With r2SCAN molecular dynamics, we obtain for a lattice Ga atom given an initial recoil energy in gallium antimonide (F4̄3m) (6.91 eV PKA bonded to 4 Sb, 144-atom supercell, 0 K, recoil along [0.34 0.92 -1], 49° from the direction to a bonded neighbor, impact parameter 1.1 Å relative to the Ga atom 4.2 Å ahead, single trajectory) a time of the highest potential energy of 235.1 fs, a distance of the struck atom from its site (at the highest potential energy) of 4.14 Å, a closest Ga-Ga approach in the cell of 2.63 Å, a closest Ga-Sb approach in the cell of 2.23 Å and a closest Sb-Sb approach in the cell of 3.31 Å.
With a mean-field microkinetic model on r2SCAN+rVV10//rev-vdW-DF2 (worse than guessing on published processes), we obtain for thermal ALD of NiAl on Al-terminated NiAl(100) from Ni(dmap)2, then AlI3, then H2 (doses: 10 Pa for 2 s then 100 Pa for 10 s then 100 Pa for 10 s, with 5 s purges, dmap: 1-dimethylamino-2-propoxide) (remark: this model missed its lab check; growth from the precursor alone may be false; the precursor already loosens a ligand as it lands; the model has no sink for the precursor's carbon, so any that stays limits growth; saturation is unsure, as dense layers rebuild the surface; unlimited, CVD-like growth from an endless supply of gas, off the film's composition, with solid Al2O3 favoured; not yet steady) a net Al growth per cycle (200 °C) of 0.00 atoms/nm², a net Ni growth per cycle (200 °C) of 220 atoms/nm², a net Al growth per cycle (400 °C) of 0.16 atoms/nm² and a net Ni growth per cycle (400 °C) of 49000 atoms/nm².
Calculations on atomic O adsorbed on Al-terminated RuAl(100) precovered with 13.0 O per nm² (1.07 nm² cell) with RPBE//rev-vdW-DF2 (remark: the same calculation in rev-vdW-DF2 missed its lab check on clean surfaces; the surface itself rearranges; the layer rearranges into a lower form than its reference; may include a further rebuilding of the surface) yield a formation energy (against H2O(g) and H2(g)) of -0.31 eV and a change in adsorption energy from the clean surface (positive if weaker) of 0.51 eV.
With ωB97M-V//ωB97X-D3(BJ), we obtain for the reactant complex of the gas-phase oxidative addition Ir(Me-amd)(CO)2 + SiH2Cl2 → IrH(Me-amd)(SiHCl2)(CO)2 (singlet; Me-amd: N,N'-dimethylacetamidinate) (remark: not checked against measurements) an enthalpy at 298 K relative to the separated reactants of -26.7 kJ/mol.
Calculations on the reaction N(surface) + 3 HF(g) → 3 F(surface) + NH3(g) on F/H-terminated GaN(101̄0) (F on every top Ga, H on every top N) in which 1.0 N nm⁻² have each been exchanged for 3 F (cell area 0.99 nm²) with HSE06//r2SCAN+rVV10 (remark: not checked against measurements; a rebuilt layer, which a real surface needn't reach) yield a mean reaction energy (from zero up to this coverage) of -0.54 eV.
With r2SCAN+rVV10, we obtain for NaCl-type MgO supercell (16 f.u.) with 2 Li substituting for Mg and 2 F substituting for O (lowest arrangement found, stress-free, space group Fmmm, pseudocubic axes a ≤ b ≤ c) (remark: this method missed its lab check) a soft-mode frequency along a of 295 cm-1, a soft-mode frequency along b of 422 cm-1, a soft-mode frequency along c of 422 cm-1, a soft-mode share of the ionic permittivity along a of 0.21, a soft-mode share of the ionic permittivity along b of 0.27 and a soft-mode share of the ionic permittivity along c of 0.27.
Calculations on B on In's site in ZnInGaO4 (R3m) (ordered model, neutral, B relaxed off the site, like an interstitial beside a vacancy, 1e20 defects/cm³) with r2SCAN + T-matrix and Boltzmann transport (remark: this method missed its lab check; the real, disordered material conducts heat much less well) yield a mean phonon-defect scattering rate (1.5 THz) of 11 ns⁻¹.
Calculations on the etch step (*Si)2(*SiCl)CCl + Cl2(g) → (*Si)2CCl2 + *SiCl2 (Cl2 breaking the C-Si dimer bond; C in place of the reacting Si atom) on Cl/Si(100)-(2×1) with Cl-Si-Si-Cl dimers (in-plane cell area of 1.18 nm²) with HSE06-D3(BJ)//r2SCAN+rVV10 (remark: not checked against measurements) yield an adsorption energy before reaction (negative if bound) of -0.19 eV and a reaction energy (from the separated reactants to the product) of -1.26 eV.
With rev-vdW-DF2, we obtain for the MoSe₂/Ga₂Se₃ heterobilayer with polar α-In₂Se₃-type Ga₂Se₃ (2×2 overlayer on a (√3×√3)R30° polar substrate strained to fit, octahedral side up, substrate P↓ (away from MoSe₂)) (remark: not checked against measurements; sensitive to the choice of valence shells) an interlayer binding energy of 16.68 meV/Å² and an interlayer spacing between the facing atomic planes of 3.390 Å.
Calculations on an O vacancy in amorphous In-Zn oxide (In:Zn = 1:5) (mean over sites) with DD-PBE0 + transition-state theory with r2SCAN prefactors (remark: a learned potential made the glass; not checked against measurements; only 8 of 24 sites gave a value; in r2SCAN it would probably ionise first at most sites; a larger cell would probably lower r2SCAN's barrier at most sites) yield a log10 of the lowest-barrier hop's rate per second (charge 0, the vacancy moves, at 100 °C) of -5.5, a log10 of the lowest-barrier hop's rate per second (charge 0, the vacancy moves, at 250 °C) of 0.0 and a log10 of the lowest-barrier hop's rate per second (charge 0, the vacancy moves, at 400 °C) of 3.0.
Calculations on a single Bi adatom at a close-packed step on the Cu(100) surface with transition-state theory on r2SCAN+rVV10 (remark: this method missed its lab check on barriers; the prefactor is assumed, and may be tenfold off) yield a rate per path of descending the step by exchange (25 °C) of 160 s⁻¹, a rate per path of descending the step by exchange (100 °C) of 16000 s⁻¹, a rate per path of descending the step by exchange (250 °C) of 3.3e+06 s⁻¹ and a rate per path of descending the step by exchange (400 °C) of 6.1e+07 s⁻¹.
Calculations on atomic Si adsorbed on Si-terminated C54-TiSi2(111) precovered with 8.8 Si per nm² (A = 1.82 nm²) with r2SCAN+rVV10//rev-vdW-DF2 (remark: the same calculation in rev-vdW-DF2 missed its lab check on clean surfaces; the surface itself rearranges; the search may have missed a lower arrangement of the layer; the clean surface's cell may differ in width) yield a change in adsorption energy from the clean surface (positive if weaker) of -0.21 eV.
With transition-state theory on r2SCAN+rVV10, we obtain for the reaction N-H* + SiCl4 → N-SiCl3* + HCl (first ligand exchange) on AlN(101̄0) with adsorbed NH₂ (one per top Al) and H (one per top N) (surface supercell of 0.93 nm²) (remark: this method missed its lab check on barriers; the products lie above the transition state; the saddle may be that of another motion) a log10 of the rate of crossing the barrier in s⁻¹ (from the gas at 1 Torr, per free site, 200 °C) of 3.8, a log10 of the rate of crossing the barrier in s⁻¹ (from the gas at 1 Torr, per free site, 300 °C) of 3.0, a log10 of the rate of crossing the barrier in s⁻¹ (from the gas at 1 Torr, per free site, 400 °C) of 2.6, a log10 of the rate constant of crossing the barrier in s⁻¹ (from the adsorbed state, 100 °C) of 5.7, a log10 of the rate constant of crossing the barrier in s⁻¹ (from the adsorbed state, 200 °C) of 7.2 and a log10 of the rate constant of crossing the barrier in s⁻¹ (from the adsorbed state, 300 °C) of 8.1.
With ωB97X-D3(BJ), we obtain for the gas-phase reaction SnCl₂ + HBr → SnBrCl + HCl a reaction entropy at 298 K and 1 bar of 4.7 J/(mol K) and a zero-point contribution to the reaction enthalpy of 1.0 kJ/mol.
With r²SCAN, we obtain for Mn impurity at the coincidence-matched Ir(111)/Ta(110) (bcc) heterointerface (interfacial solute density of one atom per 0.77 nm², 6:5 surface cells in coincidence at 19.5°, tantalum layer strained by 0.8% and -1.3%) (remark: not checked against measurements; an idealized interface, with no sites tried inside the Ta) a segregation energy from a substitutional site in bulk Ir (negative if bound) (most stable site) of -0.06 eV.
Calculations on the etch step (*Si)3CH + Cl(g) → (*Si)3C• + HCl(g) (Cl• taking H) on 4H-SiC(0001̄) fully terminated with H, one per surface C atom (cell area 0.98 nm²) with HSE06-D3(BJ)//r2SCAN+rVV10 (remark: not checked against measurements; on the hexagonally stacked one of this polytype's two terraces; without the halogen atom's spin-orbit coupling) yield a reaction energy (from the separated reactants to the separated products) of -0.10 eV.
Calculations on the etch step (*Ge)2(*SiH)Ge• + NF3(g) → (*Ge)2(*SiH)GeF + NF2(g) (the dangling bond taking F from NF3) on (100)-oriented Si₀.₅Ge₀.₅ with a 2×1 surface whose dimer atoms each carry one H (in-plane cell area of 1.22 nm²) with RPBE//r2SCAN+rVV10 (remark: r2SCAN+rVV10 missed its lab check on barriers; one random arrangement of the alloy; semilocal DFT tends to lower or remove radicals' barriers) yield an activation barrier (from the adsorbed state) of 0.06 eV, a transition-state energy (relative to the separated reactants) of 0.17 eV, a reverse barrier (from the adsorbed products) of 2.11 eV and an overall barrier (largest rise from any state to a later one, desorption included) of 0.17 eV.
With rev-vdW-DF2, we obtain for C₂H₅ adsorbed on Mo(110) with a precoverage of 1.7 C₆H₆ nm⁻² (A = 1.75 nm²) a net Bader charge on the adsorbate of -0.54 e, a work function change on adsorption of -0.15 eV and a highest harmonic wavenumber of the adsorbate of 3010 cm-1.
With PBEsol, we obtain for W substituting for Ni at the coincidence interface of NiAl(110) with N-terminated wurtzite AlN(000-1) (one solute atom per 0.93 nm², matched at 8:11 surface cells, rotated by 12.4°, AlN strained by 3.7% and -2.7%) (remark: not checked against measurements; an idealized interface, with no sites tried inside the AlN) a segregation energy from a substitutional site in bulk NiAl (negative if bound) (most stable site) of -1.06 eV.
Calculations on a Zn atom (bonded to 3 O and 1 H; to 4 O without the defect; 1.78 Å from the defect) at an O vacancy holding one H (charge +1; as H on metal; the missing O was bonded to 1 In, 1 Ga and 1 Zn; nearest metals Zn at 2.0 Å, Ga at 2.0 Å, In at 2.9 Å, Ga at 3.1 Å and Ga at 3.2 Å) in a-InGaZnO (In:Ga:Zn = 1:2:1) with r²SCAN (remark: not checked against measurements; a learned potential made the glass; without the cell's charged background, about 0.2 eV higher per unit of positive charge; with the core hole its sign may differ) yield an initial-state Zn 1s binding-energy shift (relative to its element's mean in the defect-free film) of 0.58 eV and an initial-state Zn 1s binding-energy shift (relative to the same atom without the defect) of 1.03 eV.
With r²SCAN, we obtain for a N_{C}-V_{C} pair in carbon (Fd3̄m) (N↑ − N↓ equivalent to 0 μB at q = +1 and 1 μB at q = 0) (remark: may be a broken-symmetry spin state; such energies were too low in their lab check) a vertical emission energy if radiative (electron capture at charge +1) of 3.78 eV, a vertical photoionization energy (electron release from charge 0) of 4.01 eV, a vertical emission energy if radiative (hole capture at charge 0) of 0.35 eV and a vertical photoionization energy (hole release from charge +1) of 0.58 eV.
With HSE06, we obtain for the Ru_{Al} defect in indium aluminum phosphide (InAlP₂) (P4̄m2) a distance from the Ru atom to its nearest neighbour, P (charge +1) of 2.28 Å, a displacement of the Ru atom from the lattice site (charge +1) of 0.00 Å, a distance from the Ru atom to its nearest neighbour, P (charge 0) of 2.30 Å, a displacement of the Ru atom from the lattice site (charge 0) of 0.13 Å, a distance from the Ru atom to its nearest neighbour, P (charge -1) of 2.34 Å and a displacement of the Ru atom from the lattice site (charge -1) of 0.00 Å.
Calculations on one S atom on free-standing monolayer h-BN with a four-atom hole (one N and its three neighbours) whose 6 rim atoms each carry one H with RPBE-D3(0) on r2SCAN+rVV10 geometries (remark: barely checked against measurements) yield a binding energy (at its deepest site, against the free atom, positive if bound) of 1.12 eV and an energy relative to an adatom on the pristine sheet (at its deepest site) of -0.40 eV.
With LAK ΔSCF on r2SCAN geometries, we obtain for the O atom (of those within 4 Å) whose 1s level changes most at an O vacancy holding one H (charge +1) in a-InGaZnO (In:Ga:Zn = 2:1:2) (remark: not checked against measurements; a learned potential made the glass; without the cell's charged background, about 0.2 eV higher per unit of positive charge; some sites include a lasting rearrangement of the glass) a core-level O 1s binding-energy shift (relative to its element's mean in the defect-free film, mean over 21 sites) of 0.12 eV, a core-level O 1s binding-energy shift (relative to its element's mean in the defect-free film, lowest of 21 sites) of -0.46 eV and a core-level O 1s binding-energy shift (relative to its element's mean in the defect-free film, highest of 21 sites) of 0.87 eV.